Simulation summary

4H-CSi [P63mc, no. 186], O on the C site adjacent to a C vacancy, lowest-energy structure taken separately for each charge by r²SCAN (remark: not checked against measurements) -> lowest principal value of the defect elastic dipole, q = +2, Fermi energy at the valence-band maximum (expansion positive) -15.6 eV, second-largest principal value of the elastic dipole tensor P_ij at q = +2 with the Fermi level at the valence band edge (positive sign for expansion) -6.2 eV, P_max(q = +2, E_F = E_VBM), largest eigenvalue of the elastic dipole tensor (positive = expansion) 15.9 eV
α-Al2O3, interstitial H adjacent to interstitial H, lowest-energy structure taken separately for each charge by DD-r2SCAN (remark: not checked against measurements) -> P_min (q = 0), lowest principal value of the elastic dipole tensor P_ij (P > 0 for expansion) 5.8 eV, median of the three elastic dipole tensor eigenvalues for the defect with charge 0 (positive when the crystal tends to expand) 8.8 eV, largest eigenvalue of the defect force-dipole tensor at charge 0 (positive when the defect expands the lattice) 9.6 eV
Si, N-vacancy complex, lowest-energy structure taken separately for each charge by DD-r2SCAN -> lowest principal value of the defect elastic dipole, q = +1, Fermi energy at the valence-band maximum (expansion positive) -26.6 eV, second-largest principal value of the elastic dipole tensor P_ij at q = +1 with the Fermi level at the valence band edge (positive sign for expansion) -26.6 eV, P_max(q = +1, E_F = E_VBM), largest eigenvalue of the elastic dipole tensor (positive = expansion) 1.3 eV
BN [F-43m], Zn on B's site, in its lowest form at each charge by DD-r2SCAN (remark: not checked against measurements) -> P_min (q = 0), lowest principal value of the elastic dipole tensor P_ij (P > 0 for expansion) 18.6 eV, median of the three elastic dipole tensor eigenvalues for the defect with charge 0 (positive when the crystal tends to expand) 27.3 eV, largest eigenvalue of the defect force-dipole tensor at charge 0 (positive when the defect expands the lattice) 27.3 eV